Within DFT-r2SCAN, C₁₆CdCs₄ (P3̄m1) is found to have an energy of formation of -0.03 eV/atom. Within r²SCAN+rVV10, GaGeSe (R3̄m) is found to have an energy of formation of -0.44 eV/atom. CaPbBr4 (P21212) was studied in optB86b-vdW, where its energy of formation equals -1.49 eV/atom. Cd₇In₂Te₁₀ (C2) was studied in HSE06+D3, where its energy of formation equals -0.45 eV/atom. BiGaTeZn (R3m) was studied in r²SCAN+rVV10, where its energy of formation equals -0.23 eV/atom. NiSiP (P21/c) was studied in DFT-r2SCAN, where its energy of formation equals -0.33 eV/atom. CsSe₆Ta₂Tl (P1) was studied in r²SCAN+rVV10, where its energy of formation equals -0.94 eV/atom. HPSr (R3m) was studied in DFT-r2SCAN, where its energy of formation equals -0.91 eV/atom. Within DFT-HSE06, Al₂HgO₄ (Fd3̄m) is found to have an energy of formation of -2.24 eV/atom. Within r²SCAN+rVV10, Cl₃FGe₂ (Cm) is found to have an energy of formation of -1.20 eV/atom. Within r²SCAN+rVV10, AsBr₄K (Pnna) is found to have an energy of formation of -0.95 eV/atom. CuDy₃GeS₇ (P6₃) was studied in DFT-r2SCAN, where its energy of formation equals -1.68 eV/atom. Within DFT-r2SCAN, P₂SrTc₂ (I4/mmm) is found to have an energy of formation of -0.85 eV/atom. Pd₅SiSn (P4/mmm) was studied in DFT-r2SCAN, where its energy of formation equals -0.61 eV/atom. CuGeYb (P6₃/mmc) was studied in BEEF-vdW, where its energy of formation equals -0.48 eV/atom. Within r²SCAN+rVV10, CCaF₄Zr₂ (P3̄m1) is found to have an energy of formation of -3.07 eV/atom.